r2SCAN+rVV10 predicts that the (001) surface of BaNd2S4 [Pnma] has a surface energy of 0.7 J/m2.

r²SCAN gives the (201) surface plane of InNi2Zr2 [P4/mbm] (non-spin-polarized) a surface energy of 1.7 J/m2.

r2SCAN+rVV10 predicts that the (10-12) surface of Zr3Ti2Ga3 [P63/mcm] has a surface energy of 2.1 J/m2.

r²SCAN predicts that the (311) surface plane of Heusler GaTiFe2 has a surface energy of 1.8 J/m2.